DFT results

When adsorbed NO on the O-terminated TiN(111) surface, where O fully occupies the next N layer and every third O carries one H (adsorbed as the whole molecule, 1.08 per square nanometre) is calculated with RPBE (remark: an idealized termination; a bond of the surface opens), the shortest bond from adsorbate O to surface Ti is 1.88 Å. We ran r2SCAN+rVV10 on H2O2 adsorbed on bare anatase TiO2(101) (coverage 0.86 per nm², intact) and found that its shortest bond from adsorbate O to surface Ti is 2.25 Å, its shortest hydrogen bond (O-H···O, from the adsorbate's H to the acceptor) is 1.79 Å, its largest change in O-H bond length on adsorption is 0.020 Å and its largest change in O-O bond length on adsorption is -0.008 Å.